First-principles data

Q: What does DFT-HSE06 give for a Ge dangling bond (backed by three Ge) near the interface of GeO2 on Ge(111) (1.0 Å into the Ge from interface 1) (remark: one site in one model; this method failed its lab check on Si and SiC)?
A: The vertical (Franck–Condon) transition level from charge state 0 to -1, above EV of Ge is 0.56 eV, the structural relaxation energy after vertical charging, q = 0 to q = -1 is 0.43 eV, the vertical (Franck–Condon) transition level from charge state -1 to 0, above EV of Ge is -0.28 eV, the structural relaxation energy after vertical charging, q = -1 to q = 0 is 0.41 eV and the ΔQ = (Σ mi ΔR_i²)^½ between charge states 0 and -1 is 5.2 amu^½ Å.